Computed values

Task: estimate the r2SCAN+U result for orthorhombic VOHF in P2_12_12_1.
Answer: fluorine 2p occupation number per atom 5.7 and F 2p-band center vs. VBM (occupied states) -6.96 eV

Task: estimate the r²SCAN result for trigonal BiRb3Sb2O6 in P-3m1.
Answer: rubidium 4p occupation number per atom 6.0, Rb 4p-band center vs. VBM (occupied states) -10.48 eV, bismuth 6s occupation number per atom 1.8, Bi 6s-band center vs. VBM (occupied states) -8.64 eV, bismuth 6p occupation number per atom 1.2 and Bi 6p-band center vs. VBM (occupied states) -4.72 eV

Q: What does r²SCAN give for tetragonal AgPdCa2 in P4/mmm?
A: The CIE 1976 lightness is 88, the CIELAB red-green coordinate a* is -1, the CIE b* is 14 and the C* value in CIELAB color space is 14.

Task: estimate the r²SCAN result for rhombohedral RbH3Cl4 in R-3c.
Answer: average volume per atom 23.2 A^3/atom

Task: estimate the r²SCAN result for tetragonal Ni5ZrSb in P4/mmm.
Answer: Zr 4d partial density of states at the Fermi level per eV per Zr atom 0.24, Ni 3d partial density of states at the Fermi level per eV per Ni atom 0.43, Sb 5s partial density of states at the Fermi level per eV per Sb atom 0.090 and Sb 5p partial density of states at the Fermi level per eV per Sb atom 0.33

Task: estimate the r²SCAN result for tetragonal AlAg2La3 in P4/mmm (remark: metallic, and in good metals electrons carry most of the heat).
Answer: ratio of bulk modulus to shear modulus 2.59, longitudinal wave velocity 3.48 km s⁻¹, transverse sound velocity 1.76 km s⁻¹, mean sound velocity vm 1.97 km s⁻¹, θ_Debye 194 K and κph,min 0.42 W m⁻¹ K⁻¹

Q: What does r²SCAN give for hexagonal In3IrRh2Y3 in P-62m?
A: The EFG Vzz (Y) is 1.52 ×10²¹ V/m², the electric field gradient asymmetry η at the yttrium nucleus is 0.90, the EFG Vzz (Rh) is 11.0 ×10²¹ V/m², the electric field gradient asymmetry η at the rhodium nucleus is 0.00, the EFG Vzz (In) is 3.01 ×10²¹ V/m² and the electric field gradient asymmetry η at the indium nucleus is 0.94.

Q: What does r²SCAN give for rhombohedral GaCu6PtBa2 in R-3m?
A: The average volume per atom is 19.8 A^3/atom.

Q: What does r2SCAN+rVV10 give for orthorhombic iron monosulfide (FeS) in Cmme?
A: The conduction-band effective mass is 1.50 mₑ.

Task: estimate the r²SCAN result for tetragonal Sc5NS4 in I4/m.
Answer: resistivity × MFP, worst axis 17.2 ×10⁻¹⁶ Ω m²

Q: What does r²SCAN give for tetragonal Sn2ScLa2 in P4/mbm?
A: The calculated band gap Eg is 0.00 eV.

Q: What does r²SCAN give for Hf3Zr in Imm2?
A: The bare Drude plasma energy is 4.05 eV, the energy of the lowest-lying plasmon is 9.11 eV, the solar absorptance at zero transmittance is 41 %, the fraction of daylight transmitted by a 10-nm-thick film is 16 %, the spectral extent of optical hyperbolicity is 0.00 eV and the average imaginary part of the interband relative permittivity (800–2500 nm) is 33.